Computed values

Within transition-state theory on optB88-vdW//r²SCAN+rVV10, the reaction C2H5S2* → C2H4S + S* + H* at a full inhibitor layer of 1,2-ethanedithiol (bound by ethanedithiol + OH* → C2H5S2* + H2O; 3.3 per nm²) on OH-terminated amorphous HfO₂ (6.7 OH nm⁻²) (1.19 nm² cell) (remark: r2SCAN+rVV10 missed its lab check on layers' densities and losses; one patch of a glass that a learned potential made; with estimated vibrations) is found to have a log10(kf/s⁻¹) at 250 °C of -7.2.